{"compound": "polar orthorhombic (Pca21) HfO2 with Ca on 6.25% of the cation sites and Ta on 12.5% of the cation sites", "system": "stress-free, one quasi-random Hf26Ta4Ca2O64 cell", "method": "DFT (LDA)", "remark": "not checked against measurements", "unit-cell edge length a [Å]": 5.186, "b [Å]": 4.975, "unit-cell parameter c [Å]": 5.005}